First-principles data

compound & space group & theory & result \\
\hline
KNaAg2Cl4 & Pmmm & r2SCAN & theoretical density 3.72 g/cm3; energy of cohesion 2.98 eV atom⁻¹ \\
SnPb$_6$Na & Fm-3m & r2SCAN+rVV10 & atomic volume 29.2 Å3/atom \\